Simulation summary

Ni2Al3 [P-3m1, #164], Be diffusion by exchange with a vacancy, substitutional on the Ni site, paired with V_Ni by r²SCAN -> transition-state beryllium magnetic moment 0 μB, relaxation volume at the saddle point 1.1 Å^3, minimum Be-Al distance at the transition state 2.40 Å, minimum Be-Ni distance at the transition state 2.54 Å
added Be atom in a-Ta4N5, geometry-optimized from the largest cavities, site average by r²SCAN (remark: a learned potential made the glass) -> magnetic moment of Be at rest 0 μB, d_min(Be–X) at rest, X = any neighbouring atom 1.62 Å